When La2Pt4GeP3 (space group P-4m2) is calculated with r2SCAN, the per-atom electron population of the occupied La(5d) states is 2.2, the centroid of the occupied La 5d PDOS (E_F = 0) is -3.18 eV, the per-atom electron population of the occupied La(4f) states is 0.2, the centroid of the occupied La 4f PDOS (E_F = 0) is -2.20 eV, the per-atom electron population of the occupied Pt(5d) states is 8.8 and the centroid of the occupied Pt 5d PDOS (E_F = 0) is -4.09 eV.

We ran r2SCAN on tetragonal LaPt2Si3 (space group I4/mmm, tetragonal) and found that its per-atom electron population of the occupied La(5d) states is 2.3, its centroid of the occupied La 5d PDOS (E_F = 0) is -2.91 eV, its per-atom electron population of the occupied La(4f) states is 0.2, its centroid of the occupied La 4f PDOS (E_F = 0) is -2.29 eV, its per-atom electron population of the occupied Pt(5d) states is 8.9 and its centroid of the occupied Pt 5d PDOS (E_F = 0) is -4.32 eV.

We ran r²SCAN+rVV10 on monoclinic Cs3Pb2PaTe6 (space group C2/m, monoclinic) and found that its per-atom electron population of the occupied Cs(5p) states is 6.0, its band center ε_5p − E_VBM of occupied Cs states is -8.56 eV, its per-atom electron population of the occupied Pb(6s) states is 2.0, its band center ε_6s − E_VBM of occupied Pb states is -7.00 eV, its per-atom electron population of the occupied Pb(6p) states is 1.7 and its per-atom electron population of the occupied Pa(6d) states is 2.8.

We ran r²SCAN+rVV10 on orthorhombic K2SnHCl5 (space group Cmc21, orthorhombic) and found that its per-atom electron population of the occupied K(3p) states is 6.0, its band center ε_3p − E_VBM of occupied K states is -12.66 eV, its per-atom electron population of the occupied Sn(5s) states is 2.0, its band center ε_5s − E_VBM of occupied Sn states is -4.54 eV, its per-atom electron population of the occupied Sn(5p) states is 1.3 and its per-atom electron population of the occupied H(1s) states is 0.4.

We ran r²SCAN+rVV10 on monoclinic K3TlCe2S6 (space group C2/m, monoclinic) and found that its per-atom electron population of the occupied Ce(4f) states is 1.0, its band center ε_4f − E_VBM of occupied Ce states is -1.42 eV, its per-atom electron population of the occupied S(3p) states is 4.7 and its band center ε_3p − E_VBM of occupied S states is -2.02 eV.

When orthorhombic LaZrCo10 (space group Pmmm, orthorhombic) is calculated with r2SCAN, the per-atom electron population of the occupied La(5d) states is 2.6, the centroid of the occupied La 5d PDOS (E_F = 0) is -2.77 eV, the per-atom electron population of the occupied La(4f) states is 0.2, the centroid of the occupied La 4f PDOS (E_F = 0) is -1.81 eV, the per-atom electron population of the occupied Zr(4d) states is 3.1 and the centroid of the occupied Zr 4d PDOS (E_F = 0) is -2.85 eV.

When monoclinic Sc6GaP2Se3 (space group C2/m, monoclinic) is calculated with r2SCAN, the per-atom electron population of the occupied P(3p) states is 4.1, the centroid of the occupied P 3p PDOS (E_F = 0) is -3.43 eV, the per-atom electron population of the occupied Se(4p) states is 4.8 and the centroid of the occupied Se 4p PDOS (E_F = 0) is -4.57 eV.

We ran r2SCAN on trigonal Zr2Ni3AuAl2 (space group P3m1, trigonal) and found that its per-atom electron population of the occupied Al(3p) states is 2.6 and its centroid of the occupied Al 3p PDOS (E_F = 0) is -3.06 eV.

When orthorhombic Y4ZnTe3 (space group Cmmm, orthorhombic) is calculated with r²SCAN+rVV10, the per-atom electron population of the occupied Y(4d) states is 2.3, the centroid of the occupied Y 4d PDOS (E_F = 0) is -2.44 eV, the per-atom electron population of the occupied Zn(3d) states is 9.9, the centroid of the occupied Zn 3d PDOS (E_F = 0) is -6.99 eV, the per-atom electron population of the occupied Te(5s) states is 1.6 and the centroid of the occupied Te 5s PDOS (E_F = 0) is -12.44 eV.

When tetragonal Sc2Ru5GaSi2 (space group P4/mbm, tetragonal) is calculated with r2SCAN, the per-atom electron population of the occupied Ga(4p) states is 2.2, the centroid of the occupied Ga 4p PDOS (E_F = 0) is -3.03 eV, the per-atom electron population of the occupied Si(3p) states is 2.6 and the centroid of the occupied Si 3p PDOS (E_F = 0) is -4.20 eV.

We ran r²SCAN+rVV10 on monoclinic Pd2TeSe3 (space group C2/m, monoclinic) and found that its per-atom electron population of the occupied Pd(4d) states is 8.9, its centroid of the occupied Pd 4d PDOS (E_F = 0) is -3.90 eV, its per-atom electron population of the occupied Te(5s) states is 1.9, its centroid of the occupied Te 5s PDOS (E_F = 0) is -11.70 eV, its per-atom electron population of the occupied Te(5p) states is 3.9 and its centroid of the occupied Te 5p PDOS (E_F = 0) is -3.64 eV.

We ran r2SCAN on NaBa4Re3O12 (space group Im-3m) and found that its per-atom electron population of the occupied Ba(5p) states is 5.9, its band center ε_5p − E_VBM of occupied Ba states is -12.82 eV, its per-atom electron population of the occupied Re(5d) states is 4.4, its band center ε_5d − E_VBM of occupied Re states is -4.74 eV, its per-atom electron population of the occupied O(2p) states is 5.0 and its band center ε_2p − E_VBM of occupied O states is -4.65 eV.

We ran r2SCAN on monoclinic RbH5P2O8 (space group C2/c, monoclinic) and found that its per-atom electron population of the occupied O(2p) states is 5.0 and its band center ε_2p − E_VBM of occupied O states is -2.58 eV.

When monoclinic TlBiCuCl6 (space group C2, monoclinic) is calculated with r²SCAN+U+rVV10, the per-atom electron population of the occupied Cu(3d) states is 9.3, the band center ε_3d − E_VBM of occupied Cu states is -3.61 eV, the per-atom electron population of the occupied Cl(3p) states is 5.5 and the band center ε_3p − E_VBM of occupied Cl states is -2.06 eV.

We ran r²SCAN+U on Ba2CeUO6 (space group C2/m) and found that its per-atom electron population of the occupied U(6d) states is 1.6, its band center ε_6d − E_VBM of occupied U states is -5.36 eV, its per-atom electron population of the occupied U(5f) states is 2.6, its band center ε_5f − E_VBM of occupied U states is -3.15 eV, its per-atom electron population of the occupied O(2p) states is 4.8 and its band center ε_2p − E_VBM of occupied O states is -4.36 eV.

When orthorhombic CmFeC2 (space group Amm2, orthorhombic) is calculated with r2SCAN, the per-atom electron population of the occupied C(2p) states is 3.2 and the centroid of the occupied C 2p PDOS (E_F = 0) is -5.02 eV.

We ran r2SCAN on tetragonal Li4NH (space group I41/a, tetragonal) and found that its per-atom electron population of the occupied N(2p) states is 5.0, its band center ε_2p − E_VBM of occupied N states is -0.76 eV, its per-atom electron population of the occupied H(1s) states is 1.5 and its band center ε_1s − E_VBM of occupied H states is -3.67 eV.

When cubic Mg2IrPt (space group Fm-3m, cubic) is calculated with r2SCAN, the per-atom electron population of the occupied Ir(5d) states is 8.6, the centroid of the occupied Ir 5d PDOS (E_F = 0) is -2.00 eV, the per-atom electron population of the occupied Pt(5d) states is 9.3 and the centroid of the occupied Pt 5d PDOS (E_F = 0) is -3.24 eV.

We ran r2SCAN on tetragonal CeRhAsN (space group P4/nmm, tetragonal) and found that its per-atom electron population of the occupied As(4s) states is 1.6, its centroid of the occupied As 4s PDOS (E_F = 0) is -12.07 eV, its per-atom electron population of the occupied As(4p) states is 3.4, its centroid of the occupied As 4p PDOS (E_F = 0) is -4.35 eV, its per-atom electron population of the occupied N(2p) states is 3.7 and its centroid of the occupied N 2p PDOS (E_F = 0) is -2.89 eV.

When tetragonal BaLa2Zn3 (space group P4/mmm, tetragonal) is calculated with r2SCAN, the per-atom electron population of the occupied Zn(3d) states is 10 and the centroid of the occupied Zn 3d PDOS (E_F = 0) is -7.19 eV.

We ran r2SCAN on rhombohedral BaPdSn2 (space group R-3m, rhombohedral) and found that its per-atom electron population of the occupied Ba(5p) states is 6.0, its centroid of the occupied Ba 5p PDOS (E_F = 0) is -13.99 eV, its per-atom electron population of the occupied Pd(4d) states is 9.4, its centroid of the occupied Pd 4d PDOS (E_F = 0) is -3.18 eV, its per-atom electron population of the occupied Sn(5s) states is 1.5 and its centroid of the occupied Sn 5s PDOS (E_F = 0) is -7.26 eV.

When In3GaBi2 (space group Pmc21) is calculated with r²SCAN+rVV10, the per-atom electron population of the occupied In(5s) states is 1.4, the centroid of the occupied In 5s PDOS (E_F = 0) is -4.62 eV, the per-atom electron population of the occupied In(5p) states is 1.6, the per-atom electron population of the occupied Ga(4s) states is 1.6, the centroid of the occupied Ga 4s PDOS (E_F = 0) is -4.93 eV and the per-atom electron population of the occupied Ga(4p) states is 1.6.

When monoclinic Nd5Ir2 (space group C2/c, monoclinic) is calculated with r2SCAN, the per-atom electron population of the occupied Nd(5d) states is 2.2, the centroid of the occupied Nd 5d PDOS (E_F = 0) is -1.82 eV, the per-atom electron population of the occupied Ir(5d) states is 8.0 and the centroid of the occupied Ir 5d PDOS (E_F = 0) is -2.66 eV.

When ZrPt2Au (space group I-4m2) is calculated with r2SCAN, the per-atom electron population of the occupied Zr(4d) states is 3.0, the centroid of the occupied Zr 4d PDOS (E_F = 0) is -3.68 eV, the per-atom electron population of the occupied Pt(5d) states is 9.0, the centroid of the occupied Pt 5d PDOS (E_F = 0) is -3.61 eV, the per-atom electron population of the occupied Au(5d) states is 9.5 and the centroid of the occupied Au 5d PDOS (E_F = 0) is -5.43 eV.